orthorhombic Al1 H1 O2 Sr1 (Ima2, No. 46) was studied in r2SCAN, where its high-frequency relative permittivity equals 3.82, its lowest optical phonon frequency ω_opt(Γ) equals 106 cm-1, its highest Γ-point phonon frequency including LO–TO splitting equals 1175 cm-1 and its average polar-mode frequency ⟨ω⟩ equals 160 cm-1.